## Ni5Sb(PO4)6 [R3]
r²SCAN+U results
bulk modulus: 104 GPa

## La3CoIn3Sn2 [P-62m]
r²SCAN results
bulk modulus: 61 GPa

## ZrTiSbAs [P-6m2]
r²SCAN results
bulk modulus: 112 GPa

## Ba2Sc2Ge2O [I4/mmm]
r²SCAN+rVV10 results
bulk modulus: 45 GPa

## La2InO2 [I4/mmm]
r²SCAN results
bulk modulus: 56 GPa

## MgGa2SnO6 [R3]
r²SCAN results
bulk modulus: 193 GPa

## PdTeI [P4_2/mmc]
r²SCAN+rVV10 results
bulk modulus: 32 GPa

## W3B [Cmcm]
r²SCAN results
bulk modulus: 333 GPa